Calculated properties

Calculations on K2Si4O9 (space group P63/m) with r²SCAN yield a static dielectric constant of 7.0. Calculations on GeO$_5$Pb$_3$ (space group P2$_1$) with r²SCAN (remark: signs depend on the cell's orientation) yield a Pockels coefficient r$_{61}$ of 1.07 pm/V, a Pockels coefficient r$_{63}$ of 0.90 pm/V, a Pockels coefficient r$_{32}$ of -0.80 pm/V, a Pockels coefficient r$_{43}$ of -0.66 pm/V, a Pockels coefficient r$_{22}$ of -0.47 pm/V and a Pockels coefficient r$_{52}$ of -0.46 pm/V. With PBEsol+SOC, we obtain for ScPdPt$_2$ intermetallic (space group P4/mmm) a resistivity ρ$_a$ at room temperature of 19 micro-ohm cm and a resistivity parallel to c at room temperature of 20 micro-ohm cm. Calculations on Ba2Cd2As3 (space group C2/m) with r²SCAN+rVV10 (remark: without LO-TO splitting) yield a maximum zone-center phonon frequency (no LO-TO splitting) of 234 1/cm. With r²SCAN+SOC, we obtain for electrons in Bi2TeSe2 (space group R3m) (remark: The undoped crystal's own electrons and holes change the coefficient by 10 μV/K or more up to 10¹⁸ per cm³ at 300 K, up to 10¹⁹ at 600 K and up to 10²⁰ at 900 K, and the second set's often at heavier doping and lower temperature too. Those values hang on the gap, and on giving electrons and holes the same relaxation time. r2SCAN usually makes a gap too narrow. HSE06 gives these bands a gap of 0.06 eV) a largest ratio of power factor to scattering time at room temperature with a thermopower of at least 100 μV/K in magnitude of 1.5 ×10¹⁰ W/(m K² s), a largest ratio of power factor to scattering time at 600 K with a thermopower of at least 100 μV/K in magnitude of 7.5 ×10¹⁰ W/(m K² s) and a largest ratio of power factor to scattering time at 900 K with a thermopower of at least 100 μV/K in magnitude of 14 ×10¹⁰ W/(m K² s). With HSE06+SOC, we obtain for electrons in K2NiF4-type F$_4$MgRb$_2$ a S (900 K, doping 1e+18 cm⁻³) of -549 μV K⁻¹, a S (900 K, doping 1e+19 cm⁻³) of -352 μV K⁻¹ and a S (900 K, doping 1e+20 cm⁻³) of -167 μV K⁻¹. Calculations on holes in Cu$_3$ScS$_3$ (copper scandium sulfide) (space group R$\bar{3}$) with HSE06+SOC yield a S (900 K, doping 1e+18 cm⁻³) of 719 μV K⁻¹, a S (900 K, doping 1e+19 cm⁻³) of 521 μV K⁻¹, a S (900 K, doping 1e+20 cm⁻³) of 326 μV K⁻¹ and a S (900 K, doping 1e+21 cm⁻³) of 142 μV K⁻¹. Calculations on In6IrO12 (space group R-3) (at 600 K) with r²SCAN yield a lattice thermal conductivity along the a axis of 1.9 W/m-K, a κ$_{ph}$ ∥ b of 1.9 W/m-K and a phonon thermal conductivity parallel to c of 2.5 W/m-K. With HSE, we obtain for electrons in ErAgSn intermetallic (space group P6$_3$mc) a S (300 K, doping 1e+18 cm⁻³) of -11 μV K⁻¹, a S (300 K, doping 1e+19 cm⁻³) of -11 μV K⁻¹, a S (300 K, doping 1e+20 cm⁻³) of -11 μV K⁻¹ and a S (300 K, doping 1e+21 cm⁻³) of -12 μV K⁻¹. With HSE, we obtain for holes in ErAgPb intermetallic (space group P$\bar{6}$2m) a peak thermoelectric power factor per relaxation time at room temperature of 5.3 ×10¹⁰ W/(m K² s), a peak thermoelectric power factor per relaxation time at 600 K of 12 ×10¹⁰ W/(m K² s) and a peak thermoelectric power factor per relaxation time at 900 K of 17 ×10¹⁰ W/(m K² s). Calculations on electrons in LaMgCuP$_2$ (lanthanum magnesium copper phosphide) (space group P3m1) with HSE06+SOC yield a peak thermoelectric power factor per relaxation time at room temperature of 16 ×10¹⁰ W/(m K² s), a peak thermoelectric power factor per relaxation time at 600 K of 49 ×10¹⁰ W/(m K² s) and a peak thermoelectric power factor per relaxation time at 900 K of 82 ×10¹⁰ W/(m K² s). Calculations on Sc2Rh5GaB2 (space group P4/mbm) with r²SCAN+SOC (remark: The undoped crystal's own electrons and holes change the coefficient by 10 μV/K or more up to 10²¹ per cm³ at 300 K, up to 10²¹ at 600 K and up to 10²¹ at 900 K, and the second set's often at heavier doping and lower temperature too. Those values hang on the overlap, and on giving electrons and holes the same relaxation time. r2SCAN can close a real gap. HSE06 gives these bands no gap) yield an intrinsic σ/τ along the a axis at room temperature of 84 ×10¹⁸ per Ω m s, an intrinsic σ/τ along the a axis at 600 K of 78 ×10¹⁸ per Ω m s, an intrinsic σ/τ along the a axis at 900 K of 74 ×10¹⁸ per Ω m s, a σ$_c$/τ (undoped, 300 K) of 230 ×10¹⁸ per Ω m s, a σ$_c$/τ (undoped, 600 K) of 220 ×10¹⁸ per Ω m s and a σ$_c$/τ (undoped, 900 K) of 220 ×10¹⁸ per Ω m s. With r²SCAN, we obtain for NaNiIO6 (space group P312) (remark: signs depend on the cell's orientation) a clamped-ion electro-optic coefficient r$_{22}$ of -1.68 pm/V and a clamped-ion electro-optic coefficient r$_{41}$ of 0.00 pm/V. With HSE06+SOC, we obtain for tetragonal tungsten silicide an undoped electrical conductivity over relaxation time at room temperature of 140 ×10¹⁸ per Ω m s, an undoped electrical conductivity over relaxation time at 600 K of 150 ×10¹⁸ per Ω m s and an undoped electrical conductivity over relaxation time at 900 K of 150 ×10¹⁸ per Ω m s. Calculations on α-Al$_4$C$_4$Si with r²SCAN (remark: signs depend on the cell's orientation) yield a piezo constant e15 of 0.02 C/m², a piezo constant e31 of -0.07 C/m² and a piezo constant e33 of -0.34 C/m². With r²SCAN, we obtain for Ca$_2$Bi$_{10}$O$_{17}$ (calcium bismuth oxide) (space group P1) a powder d$_{eff}$ of 2.45 pm/V, a largest nonlinear optical coefficient d with fundamental and second harmonic polarised in the same direction of 4.93 pm/V and a Miller's delta of 0.029 pm/V.